Calculated properties

Calculations on KCuS (P-6m2) with r2SCAN yield a volume of 21.5 Å3/atom.
With HISS, we obtain for In6P3AsSb2 (P3m1) a volume of 28.5 Å3/atom.
Calculations on WPtCu (P4/nmm) with PBEsol yield a density of electronic states g(E) within roughly 0.2 eV on either side of the Fermi level of 0.445 states/eV per atom, a VRH shear modulus G of 100.9 GPa, a Young's modulus (Voigt–Reuss–Hill average) of 266.7 GPa, a C11 of 471.1 GPa, a C12 of 133.9 GPa and a C13 of 186.4 GPa.
Calculations on Cu2SiS3 (Imm2) with PBEsol+D3 (remark: without LO-TO splitting) yield a highest-frequency Γ mode without LO–TO splitting of 566 1/cm.
Calculations on Ta2MoZn (P4/mmm) with HSE06 yield a volume of 16.4 Å3/atom.
Calculations on V2Fe (P-3m1) (P = 2.5 GPa) with LDA yield a density of electronic states g(E) within roughly 0.2 eV on either side of the Fermi level of 0.653 states/eV per atom.
With PBEsol, we obtain for PdNi2Ga (P4/mmm) ((110)-plane biaxial strain: +0.8%) a volume of 12.3 Å3/atom.
Calculations on L12 Pd3Sn ((001)-plane biaxial strain: +1.2%) with HSE06 yield a computed bandgap energy of 0.00 eV.
Calculations on Cs2K2Na3LiTe4 (Fmm2) with PBEsol yield a longitudinal acoustic velocity (polycrystalline average) of 2.784 km s⁻¹, a speed of sound (shear waves, polycrystal) of 1.494 km s⁻¹ and an elastic Debye temperature θD of 150.7 K.
With r2SCAN+SOC, we obtain for Zr2NbVW2 (C2/m) a density of electronic states g(E) within roughly 0.4 eV on either side of the Fermi level of 1.104 states/eV per atom.
With PBEsol, we obtain for In4SiGe3O14 (P1) a static k value of 13.7.
With r2SCAN, we obtain for MgSnO2 (I4mm) a static k value of 8.5.
Calculations on D022 VNi3 (uniaxially strained by -0.8% along [001]) with PBEsol yield a density of electronic states g(E) within roughly 0.2 eV on either side of the Fermi level of 0.652 states/eV per atom, an average electron speed at the Fermi level of 2.744 10⁵ m/s, an elastic strain energy of 0.461 meV per atom and a σ (uniaxial, tension positive) of -1.813 GPa.
With PBEsol, we obtain for V3InC2 (P6_3/mmc) (remark: without LO-TO splitting) a highest-frequency Γ mode without LO–TO splitting of 686 1/cm.
Calculations on HgPb3S3Se (Pmmm) with r2SCAN+rVV10 yield a density of electronic states g(E) within roughly 0.2 eV on either side of the Fermi level of 0.066 states/eV per atom.
With PBEsol, we obtain for Mg2Cd2Zn2Te5S (C2) a minimum optical phonon frequency ω_min at the Γ point (imaginary modes negative) of 35.51 1/cm.